{"formula": "Rb2SnO2(11-1)", "sg": "P2_1/c", "xc": "r2SCAN+rVV10", "γ_surf [J/m2]": 0.3}
{"formula": "CsGaH2", "sg": "Pnma", "xc": "DFT-HSE06", "calculated band gap [eV]": 1.6}
{"formula": "La2Pt", "sg": "Pnma", "case": "spin polarisation off", "xc": "DFT-r2SCAN", "ρ_calc [g/cm3]": 7.45, "cohesion energy [eV per atom]": 5.33, "electronic DOS g(EF) [per eV per atom]": 1.151}
{"formula": "+1.5%-strained C-face 3C-SiC(111) terminated with As, CN and NC in a 1:1:1 ratio", "xc": "r2SCAN", "IP [eV]": 9.92, "EA [eV]": 8.31}
{"formula": "H|Si2|H at +0.5% strain with 17×10¹² electrons per cm²", "xc": "LDA (charged gate)", "bandgap Stark shift [meV]": -5, "voltage on the gate [V]": 2.04, "gate-stack CET [nm]": 1.64}
{"formula": "threefold-coordinated oxygen vacancy adjacent to La in polar HfO2 at Δμ(O) = −3 eV", "xc": "DFT-HSE06", "trap depth of the first electron [eV]": 2.13, "defect relaxation energy for the first captured electron [eV]": 1.15, "E_binding [eV]": 1.70}
{"formula": "NiBe4Al", "sg": "P6_3mc", "xc": "DFT-r2SCAN", "E_f [eV per atom]": -0.3}
{"formula": "CuI", "sg": "P4/nmm", "xc": "r2SCAN+D4", "magnetization M [μB/atom]": 0.0}
{"formula": "Rh4H3", "sg": "Pm-3m", "xc": "r2SCAN+rVV10", "calculated band gap [eV]": 0.0}
{"formula": "ordered CsPt2Cd0.5Zn0.5", "sg": "Pmma", "xc": "DFT-PBE", "ρ_calc [g/cm3]": 8.43, "E_compound − E_competing phases [meV/atom]": 23, "cohesion energy [eV per atom]": 3.43, "electronic DOS g(EF) [per eV per atom]": 0.59}
{"formula": "RuSi53", "sg": "F-43m", "xc": "DFT-r2SCAN", "atomic volume [Å³/atom]": 20}
{"formula": "NpCu4Si2", "sg": "Cmmm", "xc": "DFT-r2SCAN", "ρ_calc [g/cm3]": 8.86, "cohesion energy [eV per atom]": 4.50, "electronic DOS g(EF) [per eV per atom]": 0.392}
{"formula": "H|Si2|H at +0.5% strain with 8×10¹² electrons per cm²", "xc": "LDA (rigid bands)", "bandgap Stark shift [meV]": -5, "voltage on the gate [V]": 1.36, "gate-stack CET [nm]": 1.72}
{"formula": "TiPt3", "sg": "P6_3/mmc", "xc": "DFT-r2SCAN", "E_f [eV per atom]": -0.9}
{"formula": "CsRb2BN2", "sg": "P6_3/mmc", "xc": "r2SCAN+rVV10", "atomic volume [Å³/atom]": 25}
{"formula": "BaY3Pb2", "sg": "P4/nmm", "xc": "DFT-PBE", "magnetization M [μB/atom]": 0.0}